DFT results

crystal, space group, method, remark, formation energy per atom [eV/atom]
ordered Hg0.75Zn0.25Te, Pc, GGA-PBEsol, -, -0.22
Pt4WSSe9, P3m1, r2SCAN+rVV10, -, -0.41
GaAlZr6N2, Amm2, MS1, doubtful: it includes the strain energy of another functional's geometry, -1.08
InAg2Ni2Pd, P3m1, GGA-PBEsol, -, 0.01
Zn2Cd3Se4Te, R3m, PET-OMAD-S+D3(BJ) (machine-learned potential), -, -0.44
Sn3MgO4, P4mm, rev-vdW-DF2, -, -1.69
wurtz-stannite CdAg2SiS4, -, PET-OMAD-S (machine-learned potential), -, -0.47
Rh2MnZr, P4/mmm, MS-B86bl, -, -0.72
Ga4Ta2Sc, I4/mmm, r2SCAN+D3(BJ)-ATM, -, -0.44
C6H14AgN4O12, P-1, rVV10, -, -0.82
W3SSe5, Cm, r2SCAN+rVV10, -, -0.48
Ta3WSe6, R3, HSE, doubtful: it includes the strain energy of another functional's geometry, -0.49
CoPdPtFe, I-4m2, GGA-PBEsol, -, -0.08
C16H8S3, P212121, vdW-DF-cx, doubtful: it includes the strain energy of another functional's geometry, 0.09
Mo3Ti4, Cm, HSE, -, -0.06
AgRbSiF6, P312, HSE, -, -2.84
Ba2TlO3F, P4/nmm, LAK, doubtful: it includes the strain energy of another functional's geometry, -2.44
Tl6PtSr, P4/mmm, r²SCAN, -, -0.15
NaBaCdSb, P-43m, SevenNet-0 (machine-learned potential), -, -0.49
SbCr2AlO6, R3, GGA-PBEsol, -, -1.92
SnHf2Se3Te3, P3m1, r2SCAN+D3(BJ), -, -0.96
HCdOF, Pmn21, SevenNet-0 (machine-learned potential), -, -1.54
Cr2PtCu, P4/mmm, r²SCAN, -, -0.10
CAl4F6O, R3m, DFT-LDA, doubtful: it includes the strain energy of another functional's geometry, -2.07